Calculated properties

According to r²SCAN-L, AgCu2Cl4 [P-42m] (at 1 GPa) (remark: doubtful: the average over energy may be far from the value at the Fermi level itself, and can even change the other way) has a density of states within about 0.2 eV of the Fermi level of 1.100 states/eV per atom.